| Compound | Space group | Case | Theory | Result |
|---|---|---|---|---|
| MgZrPtPd | F-43m | (110) slab, 11.4 Å thick film | PET-OMAD-S (machine-learned potential) | γ_surf 1.35 J/m^2 |
| SnGe4 | I41/a | Ga substituting for Sn, 1 in 6 | r²SCAN | DOS within ~0.4 eV of EF 0.140 states/eV per atom |
| Ga4Al2P3Sb3 | Pm | B incorporated on the Ga sublattice (BGa) (next to 1 P and 3 Sb), site fraction 1/8 | PET-MAD-S 1.6 (machine-learned potential) | substitutional energy 1.18 eV |
| PtAu5Cu6 | Immm | neutral Cu vacancy (next to 6 Au, 4 Cu and 2 Pt), 36-atom cell | HSE06 | DOS within ~0.4 eV of EF 0.197 states/eV per atom |